Within HSE06 ΔSCF on r2SCAN+rVV10 geometries, a surface O atom (bonded to O and 3 Hf; 3.6 Å below the adsorbate-free surface's top heavy atom; one of 2 alike) beside reacted XeF2 (split into Xe (with no bond to the surface) and 2 × F (on Hf)) on amorphous HfO2 with 6.7 F atoms/nm² (coverage 0.84 per nm²) (remark: its lab check passed, but had no case like this; one small patch, and a learned potential made the glass; the surface is metastable, as it has a lower form; other products may be lower; less sure, as electrons probably drifted into a level that the hole pulls down) is found to have an EB(O 1s) (adsorbate-free surface E_vac = 0, calibrated to one experimental line) of 538.79 eV and an O 1s core-level shift with respect to the substrate line of 3.16 eV.